Calculated properties

According to PBEsol ΔSCF on HSE06 geometries, a Si atom (bonded to 1 O at 1.63 Å, 1 C at 1.86 Å and 2 Ge at 2.37 Å; bonded to the added C; 0.4 Å into the Si0.75Ge0.25 from the Si0.75Ge0.25/SiO2 interface at the channel's lower face) at a Si dangling bond (backed by two Ge and one O) with added CH3 (charge 0; 1.1 Å into the amorphous SiO2 from the Si0.75Ge0.25/SiO2 interface at the channel's lower face) in a stack of HfO2/SiO2/Si0.75Ge0.25(001) (channel strained to Si) (remark: atoms' shifts narrowly missed their lab check; one small model of the interface; the alloy is an ordered stand-in; the frozen core made Si's shifts 12% too large in test molecules) has a Si 2p BE shift (reference: mean line position inside defect-free Si0.75Ge0.25) of 0.88 eV, an initial-state contribution to the Si 2p core-level shift relative to the mean line position inside defect-free Si0.75Ge0.25 of 0.33 eV and a final-state shift ΔE_fin(Si 2p) relative to the defect-free Si0.75Ge0.25 interior mean of 0.55 eV.
According to PBEsol ΔSCF on HSE06 geometries, a Si atom (bonded to 4 O at 1.59 to 1.71 Å; 3.8 Å from the defect's centre; 0.9 Å into the amorphous SiO2 from the interface) at interstitial O (charge 0; 0.7 Å into the amorphous SiO2 from the interface) in a stack of amorphous SiO2 capped with amorphous HfO2 (remark: atoms' shifts narrowly missed their lab check; one small model of the interface; includes a wider rearrangement of the stack; atoms move off their sites; the frozen core made Si's shifts 12% too large in test molecules) has a Si 2p binding energy shift with respect to the same atom without the defect of -0.08 eV, a ΔEB^initial(Si 2p) vs. the same atom without the defect of -0.08 eV and a screening part of the defect-induced Si 2p core-level shift (same atom, with vs. without the defect) of 0.00 eV.